Simulation summary

According to r²SCAN+rVV10, the reaction Cl* + Si3H8 → SiH3* + SiH2(SiH3)Cl on Si(100)-(2×1), with one Cl on each dimer atom (1.18 nm² cell) (remark: other bonds change too) has a new silicon–silicon (Si–Si) bond length in the product of 2.35 Å.